DFT results

We ran r²SCAN+rVV10 on rock-salt GaN and found that its density is 7.46 g/cc, its formation energy with respect to competing phases is 447 meV atom⁻¹ and its cohesive energy of the solid is 4.18 eV per atom. Experimentally, GaN (P63mc) has a density of 6.1 g/cm³ (298 K) and a cohesive energy of 4.48 eV per atom (printed per chemical bond, four bonds per atom pair).
When NaAuS2 (sodium gold sulfide) [#127] is calculated with r²SCAN, the density is 5.45 g/cc and the cohesive energy of the solid is 3.18 eV per atom.
We ran r²SCAN on La3Ni2Pd2Zn4 [Immm] and found that its density is 7.84 g/cc, its formation energy with respect to competing phases is 29 meV atom⁻¹, its cohesive energy of the solid is 3.73 eV per atom and its electronic density of states at the Fermi level N(E_F) is 0.53 per eV per atom.
We ran r²SCAN on K2UTcO6 (potassium uranium technetium oxide) [#187] and found that its calculated minimum direct energy gap is 0.73 eV.
We ran r²SCAN+U on NiMoO3F [Cc] and found that its formation enthalpy is -1.92 eV per atom.
We ran r²SCAN on intermetallic WCo2Ni [#40] and found that its density is 12.97 g/cc, its formation energy with respect to competing phases is 65 meV atom⁻¹, its cohesive energy of the solid is 5.48 eV per atom and its electronic density of states at the Fermi level N(E_F) is 0.48 per eV per atom.
When Na2Ca2Cu5O10 (sodium calcium copper oxide) [#12] is calculated with r²SCAN, the volume per atom is 12.3 A^3/atom.
When Na3NbO4 (sodium niobium oxide) [#31] is calculated with HSE, the calculated band gap E_g is 5.70 eV.
We ran r²SCAN on Fe4BeP (iron beryllium phosphide) [#97] and found that its formation enthalpy is -0.24 eV per atom.
When Ba3Nb2O8 (barium niobium oxide) [#5] is calculated with r²SCAN, the formation enthalpy is -3.16 eV per atom.
We ran optB86b-vdW on PbAu2S2 (lead gold sulfide) [#141] and found that its magnetization M is 0.00 μB/atom.
When PbCl4 [R-3m] is calculated with GGA-PBE, the calculated band gap E_g is 2.12 eV.
When CuVBr4 (copper vanadium bromide) [#63] (bands: r2scan) is calculated with constrained RPA (on r²SCAN's bands without spin), the on-site Coulomb repulsion U in the frontier d bands from constrained RPA is 2.3 eV, the cRPA Hund's coupling J for the frontier d bands is 0.37 eV, the frontier d-band interaction-to-bandwidth ratio U/W (cRPA) is 1.81 and the energy cost of moving an electron between two ions divided by the hopping broadening of its orbitals is 2.90.
When TiCl3 (titanium chloride) [#182] is calculated with GGA-PBE, the density is 2.85 g/cc, the formation energy with respect to competing phases is 122 meV atom⁻¹, the cohesive energy of the solid is 3.94 eV per atom and the electronic density of states at the Fermi level N(E_F) is 0.57 per eV per atom. Experiment gives TiCl3 (hexagonal) a density of 2.64 g/cm³ (298 K). Experiment gives TiCl3 (phase not stated) a cohesive energy of 3.93 eV per atom (heats of formation).
We ran r²SCAN+rVV10 on Ba2Sr2P2Te [#166] and found that its volume per atom is 36.6 A^3/atom.
We ran r²SCAN on ScAl2Cr3S8 [R-3m] and found that its magnetization M is 0.76 μB/atom.
When K2Ge2O5 [#60] (spin-paired calculation) is calculated with r²SCAN+U, the density is 3.14 g/cc.
When AgPdO3 (silver palladium oxide) [#148] is calculated with GGA-PBEsol, the calculated band gap E_g is 0.00 eV.
When intermetallic HfCo3 [#221] is calculated with r²SCAN, the density is 11.61 g/cc, the cohesive energy of the solid is 5.22 eV per atom and the electronic density of states at the Fermi level N(E_F) is 1.04 per eV per atom.
When Sr2Nb3O9 (strontium niobium oxide) [#123] is calculated with r²SCAN, the volume per atom is 13.6 A^3/atom.
When CsTlO (cesium thallium oxide) [#12] is calculated with HSE, the calculated band gap E_g is 2.20 eV.
When Cr8O21 (chromium oxide) [#2] is calculated with r²SCAN+U, the formation enthalpy is -1.69 eV per atom. Experiment gives Cr8O21 (P-1) a formation enthalpy of -1.6718 eV/atom (298 K).
When CsGdO2 (cesium gadolinium oxide) [#194] is calculated with r²SCAN, the magnetization M is 0.00 μB/atom.
When DyGaSb2 [Cmcm] is calculated with r²SCAN (remark: 4f moments left out), the magnetization M is 0.00 μB/atom.